Computed values

r2SCAN+rVV10//rev-vdW-DF2 predicts that the elementary step *SiHBr → *SiH + *Br on tetragonal-phase MoSi2(110) with mixed Mo/Si termination (remark: not checked against measurements) has a reaction energy (each species adsorbed separately) of -0.41 eV.
HSE06-D3(BJ)//r2SCAN+rVV10 gives the etch step (*NH)(*O)2SiF + HCl(g) → (*O)2SiClF···*NH2 (HCl adding across the Si-N back bond; NH in place of one of the site's O neighbours) on silanol-terminated alpha-cristobalite SiO2 (101) surface, 4.9 OH nm⁻², all single silanols (1.63 nm² cell) (remark: r2SCAN+rVV10 missed its lab check on barriers) an activation barrier (from the adsorbed state) of 0.72 eV, a transition-state energy (relative to the separated reactants) of 0.35 eV and a reverse barrier of 0.09 eV.
ωB97X-D3(BJ) gives the gas-phase oxidative-addition pathway from CuI + HCl to CuHClI an activation entropy at 298 K and 1 bar (from separated reactants, triplet path) of -101.4 J/(mol K) and a zero-point contribution to the activation enthalpy (from separated reactants, triplet path) of -5.6 kJ/mol.
LAK on r2SCAN geometries predicts that a Ga atom (bonded to 4 O at 1.80 to 1.93 Å) in amorphous 2:2:1 indium-gallium-zinc oxide (defect-free, quenched sample 1) (remark: such values missed their lab check; a learned potential made the glass) has a quadrupole coupling C_Q of ⁷¹Ga of 23.8 MHz.